DFT results

ZnNa2GeS4 (space group #82) was studied in r2SCAN meta-GGA, where its magnetization M equals 0.00 μ_B/atom.
Within r2SCAN meta-GGA, Nb5BaK4O15 (space group #123) is found to have a magnetization M of 0.00 μ_B/atom.
CuGeAsTe (space group #24) was studied in HSE06 hybrid DFT, where its magnetization M equals 0.00 μ_B/atom.
Within r2SCANh, ZrTi7C16O48 (space group #2) is found to have a magnetization M of 0.00 μ_B/atom.
Sc2NiSi (space group P21/m) was studied in r2SCAN meta-GGA, where its magnetization M equals 0.00 μ_B/atom.
Within r2SCAN meta-GGA, indium tellurate (space group #136) is found to have a magnetization M of 0.00 μ_B/atom.
VLi2O3 (space group #63) was studied in r2SCAN+U (remark: the magnetic order is undecided), where its magnetization M equals 0.00 μ_B/atom.
Sc2Ba2O5 (space group #46) was studied in r2SCAN meta-GGA, where its magnetization M equals 0.00 μ_B/atom.
BaSrZr2O6 (space group I4mm) was studied in r2SCAN meta-GGA, where its magnetization M equals 0.00 μ_B/atom.
WZr16Pb15O48 (space group #1) was studied in r2SCAN meta-GGA, where its magnetization M equals 0.05 μ_B/atom.
SnCa7Si8Te8O48 (space group #149) was studied in r2SCANh, where its magnetization M equals 0.00 μ_B/atom.
VNdO3 (space group #11) was studied in r2SCAN+U (remark: 4f moments left out), where its magnetization M equals 0.00 μ_B/atom.